{"compound": "NiSi", "space_group": "Pnma", "system": "Zn on Ni's site", "method": "r2SCAN + defect scattering theory", "remark": "not checked against measurements", "Tr(Δρ0)/(3c) (c → 0) [μΩ cm per at.%]": 6.15, "a-axis residual resistivity per atomic percent in the dilute limit [μΩ cm per at.%]": 4.55, "Δρ0,b/c in the dilute limit [μΩ cm per at.%]": 6.11, "residual resistivity increase per at.% of defects along [001], dilute limit [μΩ cm per at.%]": 7.78}
{"compound": "gas-phase conversion of SiHCl3 to SiHCl2OCH(CH3)2 via protonolysis by CH3CH(CH3)OH with release of HCl", "method": "r2SCAN-D4//ωB97X-D3(BJ)", "enthalpy change of the reaction at 298 K [kJ mol⁻¹]": -28.2}
{"compound": "fragmentation CHCHCHCHC(a) → CHCHCHC(a) + CH(a) on (210)-oriented TiSi with silicon termination (axis convention b < c < a)", "method": "optB88-vdW//rev-vdW-DF2", "remark": "the same calculation in rev-vdW-DF2 missed its lab check; the barrier may be too low, as DFT didn't follow the whole path", "forward activation barrier from the adsorbed reactant [eV]": 1.23}
{"compound": "an O vacancy with 2 N in place of 2 O beside it near the interface of amorphous HfO2 on amorphous In2O3", "system": "0.0 Å into the amorphous HfO2 from interface 1", "method": "HISS", "remark": "one site in one model; one charge is only metastable; the defect moves or rebonds away from this site; includes a wider rearrangement of the stack; the same calculation in HSE06 missed its lab check", "+3/+2 trap level above the valence band edge of amorphous In2O3 [eV]": 3.03, "+2/+1 trap level above the valence band edge of amorphous In2O3 [eV]": 3.50, "+2/0 trap level above the valence band edge of amorphous In2O3 [eV]": 3.10}
{"compound": "polar orthorhombic (Pca21) ZrO2 with Y on 12.5% of the cation sites and compensating vacancies on 3.12% of the O sites, with the dopants clustered on neighbouring sites", "system": "stress-free, Zr28Y4O62 cell", "method": "HSE06 on r2SCAN+rVV10 geometries", "remark": "not checked against measurements; the polar phase is strongly distorted", "theoretical electronic band gap (counting any defect levels) [eV]": 5.37}
{"compound": "low-cristobalite SiO2 (101) facet terminated by single silanols at 4.9/nm²", "system": "C atom (in C6H15HfO3; bonded to 3 H and C; one of 4 alike) of the adsorbed product of the step O-Hf(OiPr)3* + H2O → O-Hf(OH)(OiPr)2* + iPrOH (earlier: Hf(OiPr)4 monomer binds at O-H and loses OiPr as iPrOH), at a coverage of 0.61/nm²", "method": "HSE06 ΔSCF on r2SCAN+rVV10 geometries", "remark": "not checked against measurements; the product may have lower forms", "core-level C 1s binding-energy shift (relative to C bonded to 3 H and C in gaseous Hf(OiPr)4) [eV]": -0.12}
{"compound": "isolated S⁰–Ni⁰ atom pair", "system": "CM-frame energies, classical scattering off the repulsive wall of the lowest electronic state found", "method": "scalar-relativistic MP2", "remark": "not checked against measurements", "momentum-transfer cross section at 100 eV [Å²]": 2.82}
{"compound": "aqueous [CeBr(H2O)8]²⁺", "system": "tricapped trigonal prismatic, doublet", "method": "B3LYP-D4/C-PCM with 12 explicit outer waters", "average Ce–Br bond length [Å]": 3.283, "mean Ce–O(aqua) distance [Å]": 2.604, "number of H-bonds donated to outer-shell waters": 11, "count of accepted hydrogen bonds from outer-sphere water": 4}
{"compound": "gas-phase reaction Hf(MeCp)2(CH3)2 + Si(OH)2(OSiH3)2 → Hf(OSi(OH)(OSiH3)2)(MeCp)(CH3)2 + MeCpH", "system": "second reactant: a molecular model of a geminal silanol; surface modeled: silica; MeCpH: 1-methylcyclopentadiene", "method": "ωB97X-D3(BJ)", "molar activation entropy from infinitely separated reactants along the singlet reaction path at 1 bar and 298 K [J/(mol K)]": -205.4, "ZPE contribution to ΔH‡ relative to the separated reactants on the singlet surface [kJ mol⁻¹]": -11.3}
{"compound": "hexagonal lanthanum oxide", "space_group": "P-3m1", "system": "Va(O), O site in a shell of 4 La, mean radius 2.39 Å, charge states +2 and +1 with net moments of 0 μB and 1 μB respectively, the +1 state being metastable", "method": "HISS + one-dimensional multiphonon theory with HSE06 coupling", "remark": "from an extrapolated curve; other routes probably dominate; such values missed their lab check badly, and real capture can be far faster", "direct multiphonon electron capture cross-section at room temperature, charge state +2 [cm²]": 6.6e-17}
{"compound": "an isolated pair of neutral Ne and Ni atoms", "system": "lowest electronic state found, head-on collision, by centre-of-mass energy", "method": "scalar-relativistic LDA", "remark": "not checked against measurements", "classical turning point at 1000 eV [Å]": 0.4077, "classical turning point at 3000 eV [Å]": 0.2652}
{"compound": "reaction Al(N(CH3)2)(CH3)* → Al(CH3)* + N(CH3)2* on W(110)", "method": "optB88-vdW//rev-vdW-DF2", "remark": "this method puts whole depositions too far uphill", "ΔrE for separately adsorbed species [eV]": -0.17}
{"compound": "the transition state of the gas-phase reaction Ru(C2H5)Cp(CO)2 + SiH(NH2)3 → RuHCp(CO)2 + Si(NH2)3(CH2CH3)", "system": "singlet path; second reactant: a molecular model of a hydride on nitride; surface modeled: silicon nitride", "method": "ωB97X-D3(BJ)", "magnitude of the imaginary wavenumber [cm-1]": 106, "length of the extra ruthenium-silicon bond connecting the two reaction partners [Å]": 2.49, "Mayer bond order of the extra ruthenium–silicon bond connecting the two reactant fragments": 0.53, "Hirshfeld charge of the first reactant fragment [e]": -0.04}
{"compound": "gas-phase reaction As(NH2)3 → As(NH2)2 + NH2", "method": "a collision-limit estimate on ωB97M-V//PBE0-D3(BJ)", "remark": "not checked against measurements", "upper limit of log10 k∞ (k∞ in s⁻¹) at 200 °C": -13.7, "upper limit of log10 k∞ (k∞ in s⁻¹) at 300 °C": -8.1, "upper limit of log10 k∞ (k∞ in s⁻¹) at 400 °C": -4.1}
{"compound": "InGaZnO4 (amorphous, low density, 5.24 g/cm³)", "system": "Ga atom (bonded to 5 O; 3.71 Å from the defect) at interstitial H (charge +1; as a hydroxyl; nearest metals In at 2.6 Å, Zn at 2.6 Å, Ga at 2.7 Å, In at 2.8 Å and Zn at 2.8 Å)", "method": "HSE06 on r2SCAN geometries", "remark": "such values missed their lab check; a learned potential made the glass", "⁷¹Ga quadrupolar coupling constant C_Q [MHz]": 9.8}
{"compound": "Ru(cyclo[CH2CHCHCHCHCH])(C6H6)* on the Ru(0001) surface", "method": "rev-vdW-DF2", "shortest adsorbate-surface Ru-Ru bond length [Å]": 2.34, "nearest surface Ru distance from adsorbate C [Å]": 2.13, "largest C-C bond length inside the adsorbate [Å]": 1.53, "longest Ru–C bond in the adsorbed species [Å]": 2.52}
{"compound": "rhombohedral barium titanate", "space_group": "R3m", "system": "Sr(Ba)", "method": "r2SCAN with HSE06 band edges", "remark": "a further charge may be stable", "only stable charge state [e]": 0.00}
{"compound": "SiH2OC(CH3)(CHC(CH3)(O)) adsorbed on Mo(110)", "method": "optB88-vdW//rev-vdW-DF2", "remark": "the same calculation in rev-vdW-DF2 missed its lab check", "energy of formation from CH4(g), H2O(g), SiH4(g) and H2(g) [eV]": 1.05}
{"compound": "AlN (wurtzite), Gd content 8.33% of cation sites", "system": "fully relaxed Al44Gd4N48 supercell, one special quasi-random structure", "method": "DFT (r2SCAN)", "remark": "the same calculation in r2SCAN+rVV10 missed its lab check", "thickness-extensional coupling factor squared, k_t² [%]": 7.4}
{"compound": "Ca-Hf co-doped wurtzite GaN with 12.5% Ca and 12.5% Hf on the cation sites", "system": "unstressed, one Ga36Ca6Hf6N48 SQS, uniform polarity inversion across the flat-layer hexagonal state", "method": "r2SCAN+rVV10", "mean displacement of the anion sublattice relative to the cation sublattice [Å]": 1.216, "mean effective charge of an anion over its switching displacement [e]": -3.03}
{"compound": "θ-alumina", "space_group": "C2/m", "system": "Va(Al)–Va(O) pair, charge 0, spin 1/2, on the Al site with 4 O at a mean 1.77 Å and the O site with 3 Al at a mean 1.83 Å, about Cs symmetry, nucleus: Al with 4 O at 1.73 to 1.80 Å, 3.37 Å from the atom with the most spin, mean of 2 alike", "method": "r2SCAN on HSE06 geometries", "remark": "the isotropic part lacks core polarization", "²⁷Al Fermi contact coupling A_iso [MHz]": -1.10, "axial part b of the aluminum-27 hyperfine interaction (A∥ = A_iso + 2b) [MHz]": 0.46}
{"compound": "monoclinic (P21/c) Hf0.5Zr0.5O2 with Mg on 6.25% of the cation sites and compensating vacancies on 3.12% of the O sites", "system": "clamped to the polar phase's (001) plane at +2% biaxial strain, in its own lowest orientation, one quasi-random Hf15Zr15Mg2O62 cell", "method": "r2SCAN+rVV10", "mean BEC of Mg [e]": 2.25, "mean BEC of Hf [e]": 5.10, "mean BEC of Zr [e]": 5.17, "mean BEC of O [e]": -2.56}
{"compound": "pyridine adsorbed on fluorinated wurtzite ZnO(10-10), with 11.9 F per nm²", "system": "adsorbed as the whole molecule, 0.75 per square nanometre", "method": "ωB97M-V//r2SCAN+rVV10", "remark": "not checked against measurements; the surface is metastable, as it has a lower form; a bond of the surface opens", "adsorption energy (negative if bound) [eV]": -1.53}
{"compound": "an extra Mg atom in amorphous TaC", "system": "relaxed from the largest voids, mean over sites", "method": "PBEsol on r2SCAN geometries", "remark": "not checked against measurements; a learned potential made the glass; the glass settled further at some sites", "solution energy relative to bulk Mg [eV]": -0.91}